Simulation summary

At the HSE06 on r2SCAN geometries level, an O atom (bonded to 1 Ga and 3 Zn; 3.62 Å from the defect) at an O vacancy (charge +2; the missing O was bonded to 4 Zn; nearest metals Zn at 2.2 Å, Zn at 2.6 Å, Zn at 3.0 Å, Ga at 3.1 Å and Zn at 3.2 Å) in amorphous gallium-zinc oxide (1:2 Ga:Zn) (remark: such values missed their lab check; a learned potential made the glass) shows a ¹⁷O NMR quadrupolar coupling parameter C_Q of 2.11 MHz.
At the HSE06-D3//r2SCAN+rVV10 level, ZnEt2 adsorbed on bare InP(110) (molecular adsorption, coverage 0.68 nm⁻²) (remark: the same calculation in r2SCAN+rVV10 missed its lab check) shows an adsorption energy (negative if bound) of -1.28 eV.
According to r2SCAN + T-matrix and Boltzmann transport, Ge on B's site in zinc-blende BP (space group F-43m) (charge +1, no free-carrier scattering, 1e20 defects/cm³) (remark: this method missed its lab check on dopants that give free carriers) has a mean phonon-defect scattering rate τ⁻¹ at a frequency of 1.5 THz of 0.17 ns⁻¹, a mean phonon-defect scattering rate τ⁻¹ at a frequency of 2 THz of 0.60 ns⁻¹, a mean phonon-defect scattering rate τ⁻¹ at a frequency of 3 THz of 4.9 ns⁻¹, a mean phonon-defect scattering rate τ⁻¹ at a frequency of 4 THz of 43 ns⁻¹, a mean phonon-defect scattering rate τ⁻¹ at a frequency of 6 THz of 150 ns⁻¹ and a mean phonon-defect scattering rate τ⁻¹ at a frequency of 8 THz of 99 ns⁻¹.
At the r2SCAN+rVV10 level, a Hf atom (bonded to 4 Cl, and to 2 O of the surface) of intact adsorbed HfCl4 on (0001) face of low quartz (α-SiO$_2$), terminated by geminal silanols at 9.7 per nm² (adsorption density 0.70 nm⁻²) shows a shortest Hf-Cl bond distance of 2.32 angstrom, a Hf-Cl bond length (max) of 2.44 angstrom, a closest Hf–O contact distance to the surface of 2.29 angstrom, a longest adsorbate–surface Hf–O bond of 2.38 angstrom and a perpendicular height above the outermost heavy atom of the adsorbate-free substrate of 1.8 angstrom.
According to HSE06 + transition-state theory with a kT/h prefactor, a silicon dangling bond back-bonded to three silicon atoms near the interface of Si$_2$N$_2$O with Si(001) (1.0 Å into the Si from interface 2, total charge 0, reaction: Si-H → H in one of that atom's back bonds) (remark: one path at one site in one model; this method missed its lab check) has a log10(k$_f$/s⁻¹) with zero-point energy correction at 125 °C of -7.6, a log10(k$_f$/s⁻¹) with zero-point energy correction at 400 °C of 1.0, a log10(k$_{rev}$/s⁻¹) with zero-point energy correction at 125 °C of 10.0 and a log10(k$_{rev}$/s⁻¹) with zero-point energy correction at 400 °C of 11.4.
At the PBEsol ΔSCF on r2SCAN+rVV10 geometries level, pristine Si$_{0.5}$Ge$_{0.5}$(100) with buckled dimers in a p(2×2) arrangement (remark: one random arrangement of the alloy; a 3p hole stands in for the 3d one) shows an interior Ge 3d5/2 BE (depth ≈ 4 Å, vs. E$_{vac}$, one-point calibration to experiment) of 33.93 eV.
At the ωB97M-V/C-PCM//B3LYP-D4 level, the aqueous cleavage of the Si-Cl bond of Si(OSiH3)(OH)2-Cl (a cluster model of SiO2 with leftover Cl) by HF (with 3 extra explicit water molecules and 1 M etchant, via an associative route) (remark: this method missed its lab check) shows a ΔG‡ at 25 °C (maximum rise in G from the reactants or any prior minimum) of 47.7 kJ mol⁻¹ and a common logarithm of the transition-state theory (TST) rate per bond per second in 1 molar etchant at 25 °C of 4.4.
According to ωB97X-D3(BJ), the gas-phase ligand-exchange TS for GeCl$_4$ + AlI$_3$ → GeCl$_3$I + AlClI$_2$ (reaction path with 2S+1 = 1) has a magnitude of the imaginary wavenumber of 64 cm⁻¹ and a Hirshfeld partial charge summed over the first reactant's atoms of 0.01 e.
According to rev-vdW-DF2, H at a subsurface interstitial site of Rh(110) (most stable subsurface site at depths of 2.15 to 4.3 Å, 1.6 H per nm²) has a vibrational wavenumber of H in the frozen host (lowest of its three modes) of 630 cm⁻¹, a median of the three hydrogen vibration frequencies in the rigid-lattice approximation of 649 cm⁻¹ and a highest of three vibrational eigenfrequencies with only the H atom free to move of 660 cm⁻¹.
At the PBEsol ΔSCF on r2SCAN+rVV10 geometries level, a surface Al atom (bonded to 4 O, and to F of the adsorbate; 1.4 Å below the adsorbate-free surface's top heavy atom) beside reacted MoF6 (split into F5MoO (with O from the slab, with no bond to the surface) and F (on Al)) on amorphous Al$_2$O$_3$ surface at a coverage of 7.2 OH per nm² (adsorption density 0.90 nm⁻²) (remark: its lab check passed, but had no case like this; one small patch, and a learned potential made the glass; the surface is metastable, as it has a lower form; includes a rearrangement of the slab; other products may be lower) shows a ΔBE(Al 2p3/2) vs. the substrate peak of 0.35 eV.
According to DFT (PBEsol), Sn at the coincidence interface of Cu(111) with Ti(0001) (one solute atom per 0.66 nm², matched at 4:3 surface cells, rotated by 30°, Ti strained by -0.6% and -0.6%) (remark: the same calculation in r2SCAN missed its lab check; an idealized interface, with no sites tried inside the Ti; the conductor would break within itself first) has a solute-induced change in the work of separation per solute atom in the Rice-Wang model, solute on the Ti side after fracture (negative = embrittling) of -1.03 eV.
According to r2SCAN-D4//ωB97X-D3(BJ), the gas-phase oxidative addition RhCl(CO)2 + CH3CH2I → Rh(C2H5)ClI(CO)2 (remark: the same calculation in ωB97M-V missed its lab check on transition metals' reaction enthalpies) has a heat of reaction ΔH at 298 K of -78.3 kJ mol⁻¹.
At the ωB97M-V/SMD//B3LYP-D4 level, the first transition state in the aqueous cleavage of the Si-O bond of Si(OH)3-OSiH3 (a cluster model of SiO2) by HCl (3 further explicit waters, etchant at 1 mol/L, its parts already together, associative path; at this point: Si-Cl forms and 2 H transfers) shows a Si-O Wiberg bond order (bond to the leaving group) of 0.44, a central Si atomic charge (IAO) of 1.77 e, an IAO-derived partial atomic charge on the O being displaced of -0.88 e and a WBI(Si–Cl, forming) of 0.56.
According to rev-vdW-DF2 on r2SCAN+rVV10 geometries, one Ne atom in amorphous SiCN:H dielectric whose H atomic fraction is 21% (represented by Si$_{46}$N$_{32}$C$_{26}$H$_{28}$) (bottleneck ring of one model cell (8 Si, 4 C, 4 N), center-to-nearest-atom distance 1.64 Å in the undisturbed glass, minimum contact distance 1.97 Å (Ne···H)) (remark: not checked against measurements; the glass is a bond-switching model; the top is approximate, as no saddle converged) has an energy barrier for permeation from the gas phase to the highest saddle point on the most favourable path through the glass of 0.89 eV and a migration barrier from the lowest-energy site to the highest saddle point on the most favorable path through the glass of 1.02 eV.
According to PBEsol ΔSCF on r2SCAN+rVV10 geometries, a surface O atom (bonded to H and In, and to Ga of the adsorbate; 0.1 Å above the adsorbate-free surface's top heavy atom) beside reacted GaMe3 (split into C2H6Ga (on O) and CH3 (on Ga)) on amorphous InGaZnO$_4$ surface at a coverage of 6.9 OH per nm² (adsorption density 0.86 nm⁻²) (remark: its lab check passed, but had no case like this; one small patch, and a learned potential made the glass; the surface is metastable, as it has a lower form; other products may be lower) has an O 1s binding energy (referenced to the vacuum level of the adsorbate-free surface, calibrated to one measured line) of 536.92 eV and a ΔBE(O 1s) vs. the substrate peak of 2.28 eV.
At the r2SCAN meta-GGA level, STHs (O-O peroxide defect, q = +2) in a-In-Zn-O (In/Zn = 1/5) (remark: a learned potential made the glass; not checked against measurements, and a related check on crystals missed) shows a standard deviation of the transition level ε(+2/0) over sites at the valence band maximum of 0.18 eV and a VBM-referenced (+2/0) transition level standard deviation over sites at the upper edge of the valence band of 0.13 eV.